DFT results

Crystal & Symmetry & System & Functional & Remark & Result \\
\hline
reaction AlH₃(AsH₃)(g) + e⁻ → AlH₃⁻(g) + AsH₃(g) & - & - & ωB97M-V//ωB97X-D3(BJ) & not checked against measurements & thermochemical onset at 0 K 0.16 eV \\
InGaZnO₄ & No. 10 & Hg-on-Ga substitution (Hg_Ga), Ga and Zn ordered in rows, charge -1, atom: Zn with 5 O at 1.99 to 2.12 Å, 3.2 Å from the defect & DFT-r2SCAN & - & ground-state Bader charge of Zn 1.34 e; shift in the QTAIM atomic charge of Zn from its value in the defect-free crystal 0.01 e \\
clean monoclinic HfO₂(001) substrate after CH₄ adsorption & - & coverage 0.95 per nm², intact & ωB97M-V//r2SCAN+rVV10 & the surface is metastable, as it has a lower form & E_ads (negative for stable adsorption) -0.28 eV \\
unimolecular gas-phase decomposition of GeCl(OH)₂ to GeCl(OH) + OH & - & - & B2GP-PLYP-D3(BJ)//ωB97X-D3(BJ) & not checked against measurements & bond strength (BDE, 0 K) 2.09 eV \\
the gas-phase reaction P(OiPr)3 + NH3 → P(NH2)(OiPr)2 + iPrOH & - & - & ωB97M(2)//PBE0-D3(BJ) & not checked against measurements; the barrier from the reactants' complex may be much higher & single-step enthalpy of the transition state relative to separated reactants at 298 K 213.7 kJ/mol \\
the reaction CH3OH* → CH3O* + H* on Mo/N-terminated β-Mo2N(001) & - & - & harmonic transition-state theory on RPBE//rev-vdW-DF2 & - & log₁₀ of the forward rate constant k_f (s⁻¹) at 200 °C 7.3; log₁₀ of the forward rate constant k_f (s⁻¹) at 300 °C 8.2; log₁₀ of the forward rate constant k_f (s⁻¹) at 400 °C 8.9; log10 of the reverse reaction rate per site in s⁻¹ at unit coverages and 300 °C 1.7; log10 of the reactive sticking coefficient at 300 °C -5.6 \\
S at the hcp Ru Σ7 (213̄0)[0001] symmetric tilt GB & - & one solute atom per 0.61 nm² & RPBE & only its sign in r2SCAN was checked against measurements; the host has moments that may be an artifact & ΔW_sep per solute atom (Rice-Wang), as-cleaved solute site, negative for embrittlement -2.21 eV \\
CH₃CH₂CH₂CH₃ on the mixed nickel/silicon-terminated NiSi (111) surface & - & - & RPBE//rev-vdW-DF2 & the same calculation in rev-vdW-DF2 missed its lab check & adsorption energy (negative values indicate binding) 0.22 eV; ΔE_f [CH₄(g)/H₂(g) reference] 2.60 eV \\
Y-doped layered hexagonal Al₀.₆₇Sc₀.₃₃N (8.33% of cation sites, layers held flat) & - & clamped to the wurtzite phase's (0001) plane at -1% biaxial strain, one quasi-random Al28Sc16Y4N48 cell & r2SCAN+rVV10 & - & CN_eff(Al) 3.4; average bond length of Al 1.847 angstrom; CN_eff(Sc) 4.1; average bond length of Sc 2.037 angstrom; CN_eff(Y) 4.4; average bond length of Y 2.162 angstrom \\
α-AlF3(01-12) at its sixfold site & - & ligand transfer F* + AlCl(CH3)2 → CH3* + AlFCl(CH3), which hands CH3 to a top Al atom (originally bonded to 6 F), 1.92 nm² cell & r2SCAN+rVV10 & this method missed its lab check on barriers; a higher saddle may lie on the way; a lower path may exist; the barrier may be largely the molecule's release from another site; the saddle may be that of another motion & activation energy from the adsorbed state 1.45 eV; E_TS − E_separated reactants -0.78 eV; activation energy of the reverse reaction, measured from the adsorbed products 1.95 eV; overall barrier height with desorption, max(E_j − E_i) for state j after state i 2.88 eV \\
a-Si₃N₄ surface bearing 4.3 NH₂ groups and 4.3 NH groups per nm² & - & reaction C3H4F3S* → C3H3F3 + S* + H* at a full inhibitor layer of CF3C2H4SH (bound by CF3C2H4SH + NH2* → C3H4SF3* + NH3; 3.4 per nm²), 1.16 nm² cell & transition-state theory on r2SCAN+rVV10 & this method missed its lab check on layers' densities and losses; its edge-sharing tetrahedra may be unusually reactive; one patch of a glass that a learned potential made; the loss may only thin the layer; the slab has a lower form & log10 of the site-normalised net rate (s⁻¹) at 150 °C, parallel reactions not considered -9.1; log10 of the site-normalised net rate (s⁻¹) at 250 °C, parallel reactions not considered -4.9; log10 of the site-normalised net rate (s⁻¹) at 350 °C, parallel reactions not considered -2.0; log10 of the site-normalised net rate (s⁻¹) at 450 °C, parallel reactions not considered 0.1 \\
surface step Ir(CH₃C(O)CC(CH₃)O)(CO)₂* → Ir(CO)₂* + CH₃C(O)CC(CH₃)O* on the Ir(211) surface & - & - & RPBE//rev-vdW-DF2 & this method puts whole depositions too far uphill & Δ_rE for separately adsorbed species -0.91 eV \\
gaseous InMe2(PH3) & - & name: dimethyl(phosphine)indium & ωB97M-V//ωB97X-D3(BJ) & - & In 5p component of the MO emptied upon vertical ionization 43 %; In 5s component of the MO emptied upon vertical ionization 23 %; C 2p component of the MO emptied upon vertical ionization 14 %; H 1s component of the MO emptied upon vertical ionization 7 %; portion of the vertically ionised orbital falling outside the shells occupied in the free atoms 8 %; root-mean-square radius of the orbital emptied on vertical ionisation 2.1 angstrom \\
hydroxylated α-cristobalite SiO₂(101) (single silanols, 4.9 OH/nm²) & - & O atom (in ClMoO2; bonded to Mo; accepting an H bond from O; one of 2 alike) of the adsorbed product of the step O-SiMe3* + MoO2Cl2 → O-MoO2Cl* + SiMe3Cl (earlier: SiMe3(NMe2) binds at O-H and loses NMe2 as HNMe2), coverage 0.61 per nm² & PBEsol ΔSCF on r2SCAN+rVV10 geometries & not checked against measurements; the product may have lower forms & E_B(O 1s) − E_B(O 1s, O bonded to Mo in MoO₂Cl₂ gas) -1.19 eV \\
amorphous phase of In-Ga-Zn-O with 1:1:4 cation stoichiometry & - & Zn atom (with a share of the trapped electrons; neighbours O at 1.92 and 1.97 Å; nearest metal Zn at 2.39 Å; 1.49 Å from the defect) at an O vacancy (charge 0; the missing O was bonded to 4 Zn; nearest metals Zn at 1.5 Å, Zn at 1.8 Å, Zn at 1.9 Å, Zn at 2.8 Å and Zn at 3.3 Å) & DFT-r2SCAN & such values missed their lab check; a learned potential made the glass & QCC C_Q for Zn-67 37.0 MHz; quadrupolar asymmetry parameter η_Q 0.61 \\
the reaction NiCp2(g) + 3 SiH2I2(g) → NiSi2(s) + 2 CpH(g) + SiI2(g) + 4 HI(g) & - & - & RPBE//rev-vdW-DF2 & this method missed its lab check, putting depositions too far uphill & electronic energy of reaction 1.74 eV; ΔG_rxn (200 °C, each gas at 1 bar) -0.19 eV; ΔG_rxn (300 °C, each gas at 1 bar) -0.57 eV; ΔG_rxn (400 °C, each gas at 1 bar) -0.95 eV \\
gas-phase reaction Ca(OAc)2 → Ca(OAc) + OAc & - & - & ωB97M(2)//PBE0-D3(BJ) & not checked against measurements & BDE at 298 K 542.5 kJ/mol \\
reaction MoO2F2(g) + SiH(CH3)3(g) → Mo(s) + SiF2(g) + 2 CO(g) + 7/2 H2(g) + CH3(g) & - & - & r2SCAN+rVV10//rev-vdW-DF2 & this method missed its lab check, putting depositions too far uphill & electronic energy of reaction 7.13 eV; ΔG_rxn (200 °C, each gas at 1 bar) 2.84 eV; ΔG_rxn (300 °C, each gas at 1 bar) 2.11 eV; ΔG_rxn (400 °C, each gas at 1 bar) 1.38 eV \\
bare W(110) surface & - & reaction Ru(tmm)(CO)3 → C7H5O3Ru* + H* (by C-H scission; Ru(tmm)(CO)3 = tricarbonyl(trimethylenemethane)ruthenium) at a full inhibitor layer of butanethiol (bound by BuSH → C4H9* + S* + ½ H2; 2.7 per nm²), less one molecule per cell,, 1.48 nm² cell & r2SCAN+rVV10 & other bonds change too; the inhibitors move aside, over an unknown barrier & d(C–H) of the reacting pair at the TS 1.74 angstrom; d(H–W) of the reacting pair at the TS 1.79 angstrom; d(C–W) of the reacting pair at the TS 2.13 angstrom \\
β-Ga₂O₃ & No. 12 & C-on-O substitution (C_O), in its lowest form at each charge & DD-r2SCAN & the supercell may bias an open shell's anisotropy; not checked against measurements & formation energy shift per percent of tensile biaxial (001) strain, q = -1, at E_F = E_V -169 meV/%; rate of change of formation energy with axial tensile strain, stress applied along [100] only, charge -1, electron chemical potential at the valence band maximum -31 meV/% \\
amorphous In-Ga-O with In:Ga = 1:2 & - & Ga atom (neighbours O at 1.89, 1.91 and 2.02 Å; H at 1.79 Å; nearest metal In at 2.79 Å; 1.54 Å from the defect) at an O vacancy holding one H (charge -1; as H on metal; the missing O was bonded to 2 In and 1 Ga; nearest metals Ga at 1.5 Å, In at 2.0 Å, In at 2.4 Å, Ga at 3.0 Å and Ga at 3.4 Å) & LAK on r2SCAN geometries & such values missed their lab check; a learned potential made the glass; metals trap two of the electrons, and in HSE06 such forms are almost never as stable as charge +1 & quadrupole interaction constant C_Q of the ⁷¹Ga nucleus 14.0 MHz; quadrupolar asymmetry parameter η_Q 0.66 \\
the gas-phase dissociative ionization e⁻ + Ru(CO)4(SMe2) → Ru(CO)4⁺ + Me2S + 2 e⁻ & - & - & B2GP-PLYP-D3(BJ)//ωB97X-D3(BJ) & not checked against measurements & thermochemical onset at 0 K 9.05 eV \\
breakup of surface-bound CH₃CH₂CH₃ into surface-bound CH₃CHCH₃ and H fragments on (021)-oriented, Si-terminated C49 TiSi₂ (crystal axes chosen so that a < c < b) & - & - & harmonic transition-state theory on optB88-vdW//rev-vdW-DF2 & the same calculation in rev-vdW-DF2 missed its lab check on barriers & log₁₀ of the forward rate constant k_f (s⁻¹) at 200 °C -2.3; log₁₀ of the forward rate constant k_f (s⁻¹) at 300 °C 0.2; log₁₀ of the forward rate constant k_f (s⁻¹) at 400 °C 2.0; log10 of the reverse reaction rate per site in s⁻¹ at unit coverages and 300 °C -1.4; log10 of the reactive sticking coefficient at 300 °C -11.8 \\
C₂H₄* dissociation to CH₂CH* and H* on Mo/Si-terminated t-MoSi₂(110) & - & - & optB88-vdW//rev-vdW-DF2 & the same calculation in rev-vdW-DF2 missed its lab check & activation energy from the adsorbed reactant 0.60 eV; transition-state energy referenced to the vapour-phase reactant -0.54 eV \\